BaCaMn$_4$As$_4$ (space group #6) by WC -> density of states within about 0.2 eV of the Fermi energy 0.682 states/eV per atom, highest spin moment of any atom 2.966 μ_B